| Formula | Symmetry | Case | Theory | CQ(²⁵Mg) [MHz] | Atomic spin population (Voronoi partitioning) [electrons] |
|---|---|---|---|---|---|
| cubic MgO | #225 | lithium incorporated on the magnesium sublattice next to an oxygen monovacancy, charge 0, spin 1/2, about C4v symmetry, nucleus: Mg with 5 O at 2.04 to 2.12 Å, 3.12 Å from the atom with the most spin, mean of 4 alike | DD-PBE0 on HSE06 geometries | 6.73 | 0.131 |